At the r²SCAN+rVV10 and HSE06 level, Mg3MnSe4 (Pmn21) shows a largest thickness-shear coupling k² of 6.0 %, a highest transverse thin-film piezoelectric coefficient e31,f of 0.42 C m⁻² and a highest figure of merit for piezoelectric energy harvesting of 2.6 GPa.
At the r²SCAN level, K2SrP4O12 (I-4) shows a largest thickness-shear coupling k² of 3.3 %, a highest transverse thin-film piezoelectric coefficient e31,f of 0.23 C m⁻² and a highest figure of merit for piezoelectric energy harvesting of 1.0 GPa.
At the r²SCAN+rVV10 and r²SCAN level, BaCuAsS4 (I-4) shows a largest thickness-shear coupling k² of 2.8 %, a highest transverse thin-film piezoelectric coefficient e31,f of 0.30 C m⁻² and a highest figure of merit for piezoelectric energy harvesting of 0.94 GPa.
At the r²SCAN+rVV10 and r²SCAN level, BaCaMgAs2 (Cmc2_1) shows a largest thickness-shear coupling k² of 6.2 %, a highest transverse thin-film piezoelectric coefficient e31,f of 0.77 C m⁻² and a highest figure of merit for piezoelectric energy harvesting of 3.7 GPa.
At the r²SCAN level, half-Heusler TiCoSb (F-43m) shows a largest thickness-shear coupling k² of 8.6 %, a highest transverse thin-film piezoelectric coefficient e31,f of 1.66 C m⁻² and a highest figure of merit for piezoelectric energy harvesting of 10.1 GPa.
At the r²SCAN level, Cu4TiS4 (I-42m) shows a largest thickness-shear coupling k² of 0.8 %, a highest transverse thin-film piezoelectric coefficient e31,f of 0.18 C m⁻² and a highest figure of merit for piezoelectric energy harvesting of 0.4 GPa.
According to r²SCAN+rVV10 and r²SCAN, Tl2HgSnSe4 (I-42m) has a largest thickness-shear coupling k² of 2.1 %, a highest transverse thin-film piezoelectric coefficient e31,f of 0.31 C m⁻² and a highest figure of merit for piezoelectric energy harvesting of 0.46 GPa.
According to r²SCAN, Li3AsO4 (Pmn21) has a largest thickness-shear coupling k² of 8.0 %, a highest transverse thin-film piezoelectric coefficient e31,f of 0.55 C m⁻² and a highest figure of merit for piezoelectric energy harvesting of 5.4 GPa.
At the r²SCAN level, NbRhGe (F-43m) shows a largest thickness-shear coupling k² of 0.1 %, a highest transverse thin-film piezoelectric coefficient e31,f of 0.13 C m⁻² and a highest figure of merit for piezoelectric energy harvesting of 0.06 GPa.
At the r²SCAN level, Sn2ClF3 (P2_13) shows a largest thickness-shear coupling k² of 4.8 %, a highest transverse thin-film piezoelectric coefficient e31,f of 0.42 C m⁻² and a highest figure of merit for piezoelectric energy harvesting of 0.59 GPa.
According to r²SCAN, Lu2(CN2)3 (R32) has a largest thickness-shear coupling k² of 0.2 %, a highest transverse thin-film piezoelectric coefficient e31,f of 0.08 C m⁻² and a highest figure of merit for piezoelectric energy harvesting of 0.15 GPa.
According to r²SCAN and HSE06, BaRuSbO6 (P312) has a largest thickness-shear coupling k² of 2.3 %, a highest transverse thin-film piezoelectric coefficient e31,f of 0.56 C m⁻² and a highest figure of merit for piezoelectric energy harvesting of 2.4 GPa.
According to r²SCAN, Zn3BeO4 (I-42m) has a largest thickness-shear coupling k² of 7.7 %, a highest transverse thin-film piezoelectric coefficient e31,f of 0.75 C m⁻² and a highest figure of merit for piezoelectric energy harvesting of 7.4 GPa.
According to r²SCAN+rVV10 and r²SCAN, S (P3_221) has a largest thickness-shear coupling k² of 0.0 %, a highest transverse thin-film piezoelectric coefficient e31,f of 0.01 C m⁻² and a highest figure of merit for piezoelectric energy harvesting of 0 GPa.
According to r²SCAN, ZnS (P3m1) has a largest thickness-shear coupling k² of 0.4 %, a highest transverse thin-film piezoelectric coefficient e31,f of 0.14 C m⁻² and a highest figure of merit for piezoelectric energy harvesting of 0.27 GPa.
According to r²SCAN, Zn3BeS4 (I-42m) has a largest thickness-shear coupling k² of 0.1 %, a highest transverse thin-film piezoelectric coefficient e31,f of 0.07 C m⁻² and a highest figure of merit for piezoelectric energy harvesting of 0.1 GPa.